First-principles data

Task: estimate the HSE06 on r2SCAN geometries result for an O atom (bonded to 1 In, 1 Ga and 1 Zn; 3.82 Å from the defect) at an O vacancy holding two H (charge 0; as two H on metals; the missing O was bonded to 4 In; nearest metals In at 2.1 Å, In at 2.3 Å, In at 2.3 Å, In at 2.5 Å and Zn at 3.5 Å) in amorphous InGaZnO4 of low density (5.53 g/cm³) (remark: such values missed their lab check; a learned potential made the glass; the structure isn't a minimum in HSE06).
Answer: ¹⁷O C_Q 5.72 MHz